Crystal  Theory  Excess volume [Å]  Specific resistance [fΩ m²]
a (11-23) grain boundary in Ru with C for its tight atom  r2SCAN  0.449  0.8